We ran DD-PBE0 on interstitial O in amorphous InGaZnO₄ (cooling rate of 3 × 10¹² K/s) (where the defect of charge 0 is a peroxide species, each O coordinated to Ga and In, the first at 1.92 and 2.22 Å, the second at 1.94 and 2.14 Å, respectively) (remark: a learned potential made the glass; not checked against measurements, and a related check on crystals missed; a single hole may be bound too weakly; one site in one model) and found that its effective two-electron correlation energy (U_eff) is -0.71 eV.
When the reaction O-Hf(NEtMe)3* + OH → O-Hf(NEtMe)2(OH)* + NEtMe (ligand's substitution by a radical; following O-H* + Hf(NEtMe)4 → O-Hf(NEtMe)3* + HNEtMe; the grafted Hf is bonded to two O of the surface) on hydroxylated monoclinic HfO2(-111), with 2.3 terminal OH and 2.3 bridging OH per nm² (1.31 nm² cell) is calculated with r²SCAN+rVV10 (remark: not checked against measurements), the energy of reaction between isolated reactants and isolated products is -1.96 eV and the energy of reaction from isolated reactants to isolated products, at the best site identified is -2.06 eV.